rutile GeO$_2$ [#136], strontium replacing germanium (SrGe) / DFT (r2SCAN) / strontium Bader net charge at a total defect charge of -2: 1.56 e
MgZn$_7$Se$_8$ [#216], strontium replacing zinc (SrZn), ordered alloy, Wyckoff position 4b, coordinated by 4 Se at an average distance of 2.47 Å / DFT (r2SCAN) / strontium Bader net charge at a total defect charge of 0: 1.49 e
SrF$_2$(111), top Sr atom (originally bonded to 7 F) carrying 2 I (the surface has 2 F fewer), cell area 1.29 nm² / r2SCAN+rVV10 (remark: a state may be metastable) / atomic charge of Sr from Bader analysis: 1.66 e / sum of the Bader charges of the ligands: -1.56 e / outward relaxation of the Sr atom: 0.04 Å / minimum Sr-surface bond length: 2.40 Å / remaining back-bond count of the Sr atom to the surface: 5
orthorhombic Sb$_2$Se$_3$ [#62], strontium replacing antimony (SrSb), substitutional on Wyckoff letter c (multiplicity 4), selenium coordination number 6, mean neighbour distance 2.95 Å / r2SCAN+rVV10 / strontium Bader net charge at a total defect charge of +1: 1.49 e / strontium Bader net charge at a total defect charge of -1: 1.50 e